When Si3Ge (P-4m2) with P on 1.56% of the Ge sites (1.9×10²⁰ cm⁻³) (ordered alloy, periodic array of neutral dopants, at the undoped r2SCAN lattice, no spin-orbit coupling) is calculated with LAK on r²SCAN geometries (remark: not checked against measurements), the free-electron count per dopant is 1.
When zinc-blende SiC (3C, F-43m) with 3.12% Sb substitution on the Si sublattice (1.5×10²¹ dopants/cm³) (periodic dopants in charge state q = 0, undoped lattice parameters from r2SCAN, w/o SOC) is calculated with HSE06 on r²SCAN geometries (remark: not checked against measurements), the free-electron count per dopant is 1 and the calculated host bandgap before doping is 2.223 eV.
We ran LAK on r²SCAN geometries on InAs (F-43m) with S on 1.56% of the As sites (2.8×10²⁰ cm⁻³) (periodic array of neutral dopants, at the undoped r2SCAN+rVV10 lattice, no spin-orbit coupling) (remark: not checked against measurements) and found that its free-electron count per dopant is 1.
We ran TASK on r²SCAN geometries on cubic SiC (3C, F-43m) doped with 4.5×10²⁰ cm⁻³ N (0.926% of the C sites) (periodic dopants in charge state q = 0, undoped lattice parameters from r2SCAN, w/o SOC) (remark: not checked against measurements) and found that its free-electron count per dopant is 1.
We ran LAK on r²SCAN geometries on SiGe:Bi (F-43m, N_Bi = 3.7×10²⁰ cm⁻³, 1.56% of Ge sites) (atomically ordered alloy, neutral dopants on a regular lattice, r2SCAN cell of the dopant-free crystal, SOC off) (remark: not checked against measurements) and found that its free-electron count per dopant is 1.
When ZnO (P63mc) with B on 2.78% of the Zn sites (1.2×10²¹ cm⁻³) (periodic array of neutral dopants, at the undoped r2SCAN lattice, no spin-orbit coupling) is calculated with LAK on r²SCAN geometries (remark: not checked against measurements), the free-electron count per dopant is 1.
When InGaZnO4 (R3m) with Ti on 25% of the Zn sites (3.1×10²¹ cm⁻³) (crystal with Ga and Zn in separate layers, periodic array of neutral dopants, at the undoped r2SCAN lattice, no spin-orbit coupling) is calculated with LAK on r²SCAN geometries (remark: not checked against measurements; one dopant per cell can't show mixed charge states; dopant states pin the Fermi level, so the carrier count is an estimate), the free-electron count per dopant is 0.80.
When heavily niobium-doped ZnO (P63mc, 2.78% of the zinc replaced, 1.2×10²¹ dopant atoms/cm³) (periodic array of neutral dopants, at the undoped r2SCAN lattice, site symmetry m, no spin-orbit coupling) is calculated with LAK on r²SCAN geometries (remark: not checked against measurements; another form is close in energy, and other methods may prefer it; one dopant per cell can't show mixed charge states), the free-electron count per dopant is 1.
When hexagonal ZnO (P63mc) in which Si substitutes for 2.08% of the Zn (dopant concentration 8.8×10²⁰ cm⁻³) (periodic dopants in charge state q = 0, undoped lattice parameters from r2SCAN, w/o SOC) is calculated with TASK on r²SCAN geometries (remark: not checked against measurements), the free-electron count per dopant is 2.
We ran HSE06 on r²SCAN geometries on W-doped SnO2 (P42/mnm, 6.25% of Sn sites substituted, 1.7×10²¹ cm⁻³) (periodic dopants in charge state q = 0, undoped lattice parameters from r2SCAN, w/o SOC) (remark: not checked against measurements; one dopant per cell can't show mixed charge states; dopant states pin the Fermi level, so the carrier count is an estimate) and found that its free-electron count per dopant is 0.20.
We ran r²SCAN on r²SCAN+rVV10 geometries on 2H-MoSe2 (P63/mmc) with Br on 6.25% of the Se sites (2.0×10²¹ cm⁻³) (bulk layered crystal, periodic array of neutral dopants, at the undoped r2SCAN+rVV10 lattice, no spin-orbit coupling) (remark: not checked against measurements; one dopant per cell can't show mixed charge states) and found that its free-electron count per dopant is 1.
We ran TASK on r²SCAN geometries on R3m-structured InGaZnO4 with 7.7×10²⁰ Nb atoms per cubic centimeter in place of 6.25% of its Zn atoms (crystalline, Ga and Zn in distinct layers, ordered neutral dopants, lattice constants fixed at pristine r2SCAN values, SOC neglected) (remark: not checked against measurements; one dopant per cell can't show mixed charge states; dopant states pin the Fermi level, so the carrier count is an estimate) and found that its free-electron count per dopant is 1.24.
When arsenic-doped Si3Ge (P-4m2) containing 2.5×10²⁰ cm⁻³ of substitutional As_Si (0.694% of that sublattice) (ordered alloy, periodic array of neutral dopants, site beside 2 Si and 2 Ge, at the undoped r2SCAN lattice, site symmetry mm2, no spin-orbit coupling) is calculated with r²SCAN (remark: not checked against measurements; another form is close in energy, and other methods may prefer it), the free-electron count per dopant is 1.
When R3m-structured InGaZnO4 with 7.7×10²⁰ Ge atoms per cubic centimeter in place of 6.25% of its Zn atoms (crystalline, Ga and Zn in distinct layers, ordered neutral dopants, lattice constants fixed at pristine r2SCAN values, SOC neglected) is calculated with LAK on r²SCAN geometries (remark: not checked against measurements), the free-electron count per dopant is 2.
When InP:Te (F-43m, N_Te = 6.1×10²⁰ cm⁻³, 3.12% of P sites) (periodic impurity array (q = 0), undoped r2SCAN+rVV10 latt. params., w/o SOC) is calculated with TASK on r²SCAN geometries (remark: not checked against measurements), the free-electron count per dopant is 1.
When lutetium-doped R3m InGaZnO4 with a dopant concentration of 3.1×10²¹ cm⁻³ (25% of the zinc sites) (crystalline, Ga and Zn in distinct layers, ordered neutral dopants, lattice constants fixed at pristine r2SCAN values, SOC neglected) is calculated with r²SCAN (remark: not checked against measurements), the free-electron count per dopant is 1.
We ran r²SCAN on Si3Ge (P-4m2) with P on 0.694% of the Si sites (2.5×10²⁰ cm⁻³) (ordered alloy, periodic array of neutral dopants, site beside 4 Si, at the undoped r2SCAN lattice, site symmetry -42m, no spin-orbit coupling) (remark: not checked against measurements; another form is close in energy, and other methods may prefer it) and found that its free-electron count per dopant is 1.
When H-doped β-Ga2O3 (C2/m, 1.67% of O sites substituted, 9.5×10²⁰ cm⁻³) (r2SCAN cell dimensions of the dopant-free crystal, periodic neutral dopants, site 3-fold coordinated by Ga (1 of these tetrahedral), local point group m, spin-orbit effects excluded) is calculated with r²SCAN (remark: not checked against measurements; another form is close in energy, and other methods may prefer it), the free-electron count per dopant is 1.
We ran HSE06 on r²SCAN geometries on InGaZnO4 (R3m) with Y on 25% of the Zn sites (3.1×10²¹ cm⁻³) (crystal with Ga and Zn in separate layers, periodic array of neutral dopants, at the undoped r2SCAN lattice, no spin-orbit coupling) (remark: not checked against measurements) and found that its free-electron count per dopant is 1 and its calculated host bandgap before doping is 2.996 eV.
We ran TASK on r²SCAN geometries on SnO2 (P42/mnm) with H on 3.12% of the O sites (1.7×10²¹ cm⁻³) (periodic array of neutral dopants, at the undoped r2SCAN lattice, no spin-orbit coupling) (remark: not checked against measurements) and found that its free-electron count per dopant is 1.
When silicon-doped R3m InGaZnO4 with a dopant concentration of 3.1×10²¹ cm⁻³ (25% of the gallium sites) (crystalline, Ga and Zn in distinct layers, ordered neutral dopants, lattice constants fixed at pristine r2SCAN values, SOC neglected) is calculated with r²SCAN (remark: not checked against measurements), the free-electron count per dopant is 1.
We ran r²SCAN on zinc-blende SiC (3C, F-43m) with 3.7% Sb substitution on the Si sublattice (1.8×10²¹ dopants/cm³) (periodic dopants in charge state q = 0, undoped lattice parameters from r2SCAN, w/o SOC) (remark: not checked against measurements) and found that its free-electron count per dopant is 1.
We ran LAK on r²SCAN geometries on β-Ga2O3 (C2/m) with Ge on 1.67% of the Ga sites (6.3×10²⁰ cm⁻³) (periodic array of neutral dopants, site beside 4 O, at the undoped r2SCAN lattice, site symmetry m, no spin-orbit coupling) (remark: not checked against measurements; another form is close in energy, and other methods may prefer it) and found that its free-electron count per dopant is 1.
When F-doped β-Ga2O3 (C2/m, 1.67% of O sites substituted, 9.5×10²⁰ cm⁻³) (r2SCAN cell dimensions of the dopant-free crystal, periodic neutral dopants, site 3-fold coordinated by Ga (1 of these tetrahedral), local point group m, spin-orbit effects excluded) is calculated with TASK on r²SCAN geometries (remark: not checked against measurements; another form is close in energy, and other methods may prefer it), the free-electron count per dopant is 1.